Calculated properties

r2SCAN meta-GGA gives BiPO4 [I41/amd] a modulus of rigidity (G) of 34 GPa and a modulus of elasticity in tension of 93 GPa. r2SCAN meta-GGA predicts that Mg5O4Te [Cmcm] has a modulus of rigidity (G) of 23 GPa and a modulus of elasticity in tension of 58 GPa. r2SCAN meta-GGA gives Ti2PSe2 [P63/mmc] a modulus of rigidity (G) of 26 GPa and a modulus of elasticity in tension of 64 GPa. r2SCAN meta-GGA predicts that Ti4SiC2 [Cmcm] has a modulus of rigidity (G) of 123 GPa and a modulus of elasticity in tension of 304 GPa. r2SCAN meta-GGA gives ZnGeBr6 [C2/c] a modulus of rigidity (G) of 2 GPa and a modulus of elasticity in tension of 5 GPa. r2SCAN+rVV10 predicts that LiTlBa2Mg4Cr2O8(PO4)4 [R3] has a modulus of rigidity (G) of 44 GPa and a modulus of elasticity in tension of 108 GPa. r2SCAN+rVV10 gives GeSi15C16 [P3m1] a modulus of rigidity (G) of 199 GPa and a modulus of elasticity in tension of 463 GPa. DFT (PBEsol) gives Th2GeTe [R-3m] a modulus of rigidity (G) of 37 GPa and a modulus of elasticity in tension of 98 GPa. r2SCAN meta-GGA predicts that cesium scandium zirconium nitride (CsSc3Zr2N6) [P-3m1] has a modulus of rigidity (G) of 100 GPa and a modulus of elasticity in tension of 250 GPa. r2SCAN meta-GGA gives Y2RuIr [Pmma] a modulus of rigidity (G) of 33 GPa and a modulus of elasticity in tension of 89 GPa. r2SCAN+rVV10 predicts that AgGa(CO3)2 [R-3] has a modulus of rigidity (G) of 39 GPa and a modulus of elasticity in tension of 103 GPa. r2SCAN+rVV10 predicts that Ag2GeSe2S [Cmc21] has a modulus of rigidity (G) of 13 GPa and a modulus of elasticity in tension of 35 GPa.